DFT results

## Ru5Ta2As (space group Pbam)
DFT-r2SCAN results
formation energy per atom: -0.41 eV/atom

## WMoBa2O6 (space group Fm-3m)
DFT-r2SCAN results
formation energy per atom: -2.69 eV/atom

## CrAl4 (space group I4/m)
SevenNet-l3i5 (machine-learned potential) results
remark: doubtful: it relaxed to a cell whose proportions differ from the given one's by over 8%
formation energy per atom: -0.17 eV/atom
experimental value: CrAl4 (ε): formation enthalpy = -85.9 kJ/mol, or -0.178 eV/atom

## K2RbP (space group Fm-3m)
DFT-r2SCAN results
formation energy per atom: -0.31 eV/atom